{"formula": "Mn0.75Mo0.25O2", "sg": "P4_2/mnm", "case": "substitutionally disordered alloy", "xc": "r²SCAN+U", "volume per atom [Å^3/atom]": 10.1}
{"formula": "Zn2VPO7", "sg": "C2/m", "case": "substitutionally disordered alloy", "xc": "r2SCAN meta-GGA", "volume per atom [Å^3/atom]": 11.8}